Simulation summary

According to r2SCAN meta-GGA, an O atom (bonded to 2 In and 1 Ga; 3.69 Å from the defect) at an O vacancy holding one H (charge +1; as H on metal; the missing O was bonded to 1 Ga and 3 Zn; nearest metals Ga at 1.8 Å, Zn at 1.9 Å, Zn at 2.9 Å, Zn at 3.1 Å and Ga at 3.3 Å) in InGaZnO₄ (amorphous, quench rate = 3 K/ps) (remark: such values missed their lab check; a learned potential made the glass; includes a lasting rearrangement of the glass) has a C_Q (e²qQ/h) of ¹⁷O of 5.52 MHz and an asymmetry η_Q of the quadrupole coupling tensor of 0.29.